Ru (P63/mmc), C-H pair (interstitial C and interstitial H), 96-site supercell, 2.74 Å apart, sharing 2 host neighbours, C beside 6 Ru, H beside 6 Ru by DFT-r2SCAN -> relaxation volume difference ΔΩ_rel (pair minus sum of isolated defects) -0.1 Å3, largest displacement among the host lattice atoms 0.11 Å, Bader charge on C -0.84 e, d_min(C-Ru) 1.99 Å, Bader charge on H -0.20 e, d_min(H-Ru) 1.91 Å